Computed values

Within r²SCAN, a neutral K interstitial in TlSe-type KInS2 (I4/mcm) (32-atom cell) is found to have a largest shift of a host atom of 1.307 Å.
A neutral platinum self-interstitial (Pt$_{i}$) in PdPt$_{2}$F$_{9}$ (#150) (36-atom simulation cell) was studied in PBEsol, where its largest shift of a host atom equals 1.667 Å.
Within r²SCAN, a neutral Ni interstitial in NiSO4 (Cmcm) (36-atom cell) (remark: not the ground state) is found to have a largest shift of a host atom of 0.078 Å.
Within HSE06, a neutral strontium self-interstitial (Sr$_{i}$) in MnSrTeO$_{6}$ (#149) (27-atom simulation cell) (remark: doubtful: the result may have an error that comes from the set-up or the analysis) is found to have a largest shift of a host atom of 2.753 Å.
A neutral missing cobalt atom (VCo) in ZnCo$_{2}$Y$_{2}$ (#127) (30-atom simulation cell) was studied in PBEsol, where its largest shift of a host atom equals 0.139 Å.
A neutral yttrium self-interstitial (Y$_{i}$) in Y$_{3}$Si$_{4}$ (#63) (28-atom simulation cell) was studied in r²SCAN, where its largest shift of a host atom equals 1.973 Å.
A neutral titanium self-interstitial (Ti$_{i}$) in AlNbTiC (#164) (32-atom simulation cell) was studied in r²SCAN, where its largest shift of a host atom equals 2.527 Å.
A neutral tin self-interstitial (Sn$_{i}$) in ordered K$_{0.5}$Na$_{0.5}$SnCl$_{3}$ (#146) (30-atom simulation cell) was studied in PBEsol, where its largest shift of a host atom equals 1.540 Å.
Within HSE06, a neutral selenium self-interstitial (Se$_{i}$) in Sr$_{3}$SeF$_{3}$ (#148) (28-atom simulation cell) is found to have a largest shift of a host atom of 0.048 Å.
Within r²SCAN, a neutral missing indium atom (VIn) (5-fold site) in In$_{7}$Pd$_{2}$Ca (#139) (30-atom simulation cell) is found to have a largest shift of a host atom of 0.198 Å.
Within r²SCAN, a neutral Ti vacancy in TiCoAl (I4mm) (27-atom cell) is found to have a largest shift of a host atom of 0.100 Å.
A neutral aluminum interstitial in AlGaIn4As6 (Pm, #6) (cell size N_atoms = 24) was studied in r²SCAN, where its largest shift of a host atom equals 2.577 Å.
A neutral indium self-interstitial (In$_{i}$) in Ga$_{4}$InAg$_{3}$Sr$_{2}$ (#115) (30-atom simulation cell) was studied in r²SCAN, where its largest shift of a host atom equals 2.325 Å.
A neutral lithium interstitial defect (Li$_{i}$) in InCd$_{6}$CuO$_{8}$ (#111) (32-atom simulation cell) was studied in PBEsol, where its largest shift of a host atom equals 0.727 Å.
A neutral H interstitial in La3Si2N3O4 (I-4m2) (48-atom cell) was studied in r²SCAN, where its largest shift of a host atom equals 0.234 Å.
A neutral hydrogen interstitial defect (H$_{i}$) in TaAlBa$_{2}$O$_{6}$ (#225) (40-atom simulation cell) was studied in r²SCAN, where its largest shift of a host atom equals 0.152 Å.